First-principles data

compound	space group	system	functional	result
intermetallic NbPd₂	I4/mmm	(110) facet, 9.4 Å thick	r2SCAN+rVV10	surface energy 2.2 J/m2
Ga₄AlP₄Sb	Cm	substitutional Si impurity at the Ga site (site 4 of 4), 1 out of 12	HSE06 hybrid DFT	computed widest gap near the Fermi level 1.212 eV; computed gap between filled and empty levels 0.000 eV